Calculations on the (105) face of W-Cr compound WCr2 [I4/mmm] (ISPIN = 1) with r²SCAN yield a work function φ of 4.39 eV.
With r²SCAN, we obtain for thallium pyrophosphate [P-3m1] a total magnetic moment per atom of 0.00 μB per atom.
Calculations on a neutral tellurium-site vacancy in Cu2CdSiTeSe3 [Cm] with r²SCAN yield a vacancy-induced Δμ_tot of 0.00 μ_B.
Calculations on the (001) surface of Ba3Y2O6 [I4/mmm] with the study of adsorption in HSE06 (starting from r2SCAN's structures) yield a ΔE_F* (HSE06) of 0.62 eV.
With r²SCAN, we obtain for the hydrogen interstitial in Ga-Pb compound GaPb4 [I4/m] (remark: in a cell of 10 atoms) a binding energy of a single interstitial H atom of -0.55 eV and a relaxation volume Ω_rel of an interstitial hydrogen atom of 7.2 Å^3.
With r²SCAN, we obtain for the beryllium interstitial in Hf2TiN3 (hafnium titanium nitride) [I4/mmm] a binding energy of a single interstitial Be atom of -4.65 eV, a relaxation volume Ω_rel of an interstitial beryllium atom of 8.2 Å^3 and a net cell magnetic moment change ΔM for one added Be atom of 0.00 μ_B.
Calculations on GaTi3N2 [P63/mmc] with OFR2 yield a density ρ of 5.75 g/cm³ and a N(E_F) of 0.60 per eV per atom.
Calculations on AgAl3As2Se2 [P-4m2] with r²SCAN yield a donor level depth E_C − E_D (hydrogenic model) of 27.9 meV, an orbit radius of a donor electron in the hydrogenic model of 28.0 Å and a static relative permittivity ε_r screening a point charge of 9.2.